Crystal	Case	Functional	Remark	Result
In-Ga-Zn oxide (amorphous, 2:1:1 metal atomic ratio)	O atom (bonded to 1 In, 1 Ga and 2 Zn; 2.90 Å from the defect) at interstitial H (charge -1; as H on metal; nearest metals In at 1.8 Å, In at 1.9 Å, Zn at 2.7 Å, Zn at 3.0 Å and In at 3.2 Å)	LAK on r2SCAN geometries	such values missed their lab check; a learned potential made the glass; usually not the lowest form at this charge	nuclear quadrupole coupling constant C_Q of ¹⁷O 3.47 MHz
hydroxylated α-Al2O3(0001) (15.3 bridging OH/nm²)	band of the symmetric Si-C stretch of CH3 bonded to Si (one mode per cell) at the reacting site before the step O-H* + O-SiMe2(NMe2)* → (O)2SiMe2* + HNMe2 (earlier: SiMe2(NMe2)2 binds at O-H and loses NMe2 as HNMe2), 1.4 nm² cell	GGA-PBEsol	such values missed their lab check in r2SCAN+rVV10	band position (harmonic approximation) 666 1/cm
an O vacancy with added N near the interface of HfO2 on GaN(0001)	0.8 Å into the amorphous HfO2 from interface 1, the Ga face, (0001), of GaN against HfO2	HISS	one site in one model; includes a wider rearrangement of the stack; not checked against measurements	binding energy of N relative to a free N atom (positive if bound), charge state +1 before and after binding 4.06 eV; binding energy of N relative to a free N atom (positive if bound), charge state 0 before and after binding 5.13 eV; binding energy with respect to free atomic nitrogen for a Fermi level at the GaN conduction-band edge (positive means favourable) 7.62 eV
ferroelectric orthorhombic HfO2	titanium-oxygen pair (Ti_{Hf}–O_{i}), charge -1, spin 1/2, about C1 symmetry, nucleus: Ti with 7 O at 1.86 to 2.44 Å, part of the defect, 2.96 Å from the atom with the most spin	HSE06 hybrid DFT	transition-metal guests' couplings missed their lab check; this charge is never the stable one; the electron may be partly the host's own	⁴⁷Ti principal hyperfine coupling constant (smallest in magnitude) 1.76 MHz; intermediate-magnitude principal value of the ⁴⁷Ti hyperfine tensor 1.92 MHz; principal titanium-47 hyperfine parameter of greatest magnitude 2.36 MHz; a_iso^core(⁴⁷Ti) -0.89 MHz
the reactant complex of the gas-phase ligand exchange Ir(EtCp)(cod) + AlH3 → IrH(cod) + AlH2(EtCp)	singlet; cod: 1,5-cyclooctadiene	PBE0-D3(BJ)//ωB97X-D3(BJ)	not checked against measurements	relative enthalpy at 298 K (vs. separated reactants) -67.2 kJ mol⁻¹
TiSi2O6 in the amorphous state	reaction Si-O + H2O → Si-OH + H-O of one molecule with one Si-O bond, at one 1.61 Å bond picked as typical, with the attacked Si bonded to 4 O, and the leaving O to 2 Si at an angle of 134° to the bond	rev-vdW-DF2 on r2SCAN+rVV10 geometries	barely checked against measurements; a learned potential made the glass; other bonds change too; probably about 0.2 eV too low, to judge by coupled cluster on molecules; the search is unsure in glasses with a metal; includes the molecule's move from another atom, where it may react more easily; the attacked bond doesn't fully break	Ea (from the molecule's lowest state next to the bond) 2.01 eV
C-substituted GaAlAs2 (P-4m2, 6.25% of the As sublattice, dopant concentration 1.4×10²¹ cm⁻³)	ordered alloy, periodic array of neutral dopants, at the undoped r2SCAN lattice, no spin-orbit coupling	TASK on r2SCAN geometries	not checked against measurements	VBM shift upon doping, with host-core alignment 0.098 eV; unfolded spectral weight of the valence band maximum 96 %; C character at the top of the valence band 3.3 %; shift of the conduction band minimum on doping, referenced to the host atomic cores 0.024 eV; CBM spectral weight 96 %; CBM weight on C 2.0 %
the gas-phase ligand exchange Zr(N(CH3)2)4 + BH3 → ZrH(N(CH3)2)3 + BH2N(CH3)2	-	r2SCAN-D4//ωB97X-D3(BJ)	not checked against measurements; a lower saddle may exist	H(TS) − ΣH(isolated starting reactants) at 298 K for step 2 of 2 on the singlet path -87.9 kJ mol⁻¹